First-principles data

formula & space group & system & functional & result \\
\hline
ordered Mg$_{0.75}$Cd$_{0.25}$Te & P-43m & Pd-on-Mg substitution, an ordered alloy & r2SCAN+rVV10 & distance between Pd and its nearest neighbor Te in the -1 charge state 2.69 Å; displacement of Pd from the lattice site in charge state -1 0.00 Å; distance between Pd and its nearest neighbor Te in the -2 charge state 2.67 Å; displacement of Pd from the lattice site in charge state -2 0.02 Å \\
zinc-blende CdTe & F-43m & Pd on Cd's site & r2SCAN+rVV10 & distance between Pd and its nearest neighbor Te in the +1 charge state 2.66 Å; displacement of Pd from the lattice site in charge state +1 0.08 Å; distance between Pd and its nearest neighbor Te in the 0 charge state 2.66 Å; displacement of Pd from the lattice site in charge state 0 0.11 Å; distance between Pd and its nearest neighbor Te in the -1 charge state 2.65 Å; displacement of Pd from the lattice site in charge state -1 0.02 Å \\